- Rh(acac)(CO)2 adsorbed on Rh(211) precovered with 5.6 CH3 per nm², 1.78 nm² cell, acac: acetylacetonate: r2SCAN+rVV10//rev-vdW-DF2 (remark: the same calculation in rev-vdW-DF2 missed its lab check on clean surfaces; an adsorbed state may be short-lived; the slab's lower magnetic state isn't used) weakening of adsorption relative to the clean surface (positive if weaker) 1.80 eV
- SiH2Cl2 adsorbed on Si-terminated C54-TiSi2(111) precovered with 3.9 (Cp) per nm², 1.82 nm² surface supercell: optB88-vdW//rev-vdW-DF2 (remark: the same calculation in rev-vdW-DF2 missed its lab check on clean surfaces; an adsorbed state may be short-lived; the layer has a lower arrangement that the search missed; the clean surface's cell may differ in width; it binds differently on the clean surface) weakening of adsorption relative to the clean surface (positive if weaker) -0.06 eV